Calculated properties

CH6BF4N3 in R3m, pressure: 2 GPa by DFT (LDA) → electron effective mass m* 2.02 m_e
ordered W0.75Mo0.25O3 in Pmmm, (010)-plane biaxial strain: +1.6%, cell clamped out of plane by r2SCAN+rVV10 (remark: doubtful) → electron effective mass m* 0.24 m_e
LaInS2 in R-3m, pressure: 1.5 GPa by MS2 → electron effective mass m* 1.31 m_e
open-framework silicon (Si24), uniaxial strain ∥ [001]: -0.8% by DFT (r2SCAN) → electron effective mass m* 0.28 m_e [expt.: unstrained Si (phase not stated): electron mass = 0.19 m_e (smallest effective mass)]
TiSHCl in R3m, (0001) in-plane biaxial strain of +1.6% by r2SCAN+D3(BJ) → electron effective mass m* 2.03 m_e
CaAgTeF in P4/nmm, +1% uniaxial strain along [001], other dimensions held by DFT-PBEsol → electron effective mass m* 0.21 m_e
C2ClNO in P-1, pressure: 0.5 GPa by r2SCAN+D3(BJ) → electron effective mass m* 2.96 m_e
ScSb3Se4Te2 in Cm, -3% uniaxial strain along [010], other dimensions held by mTASK (remark: doubtful) → electron effective mass m* 0.47 m_e
Xe (xenon) in Fm-3m by TASK → electron effective mass m* 0.46 m_e
Ga2Se2S in Cm, in the unit cell of Sb2Se2S by rev-vdW-DF2 (remark: doubtful: the gap is so narrow that the bands may be inverted) → electron effective mass m* 0.08 m_e
Pb5SnS5Se in Pm by DFT (r2SCAN) (remark: doubtful) → electron effective mass m* 0.23 m_e
Ag2HfSO6 in Fm-3m by hybrid DFT (HSE06) → electron effective mass m* 0.34 m_e
Cs2SiH6 in Fm-3m by MS2 → electron effective mass m* 0.45 m_e
LuScCu2O2Se2 in P4mm by DFT (r2SCAN) → electron effective mass m* 1.61 m_e
CsCdCoH6 in P312 by DFT (r2SCAN) (remark: doubtful) → electron effective mass m* 1.16 m_e
dry ice (carbon dioxide), pressure: 2 GPa by rev-vdW-DF2 → electron effective mass m* 0.75 m_e